Compound & Symmetry & Method & Cell volume per atom [Å³/atom] \\
\hline
Sb3Se4 & P63/m & SG4 & 26 \\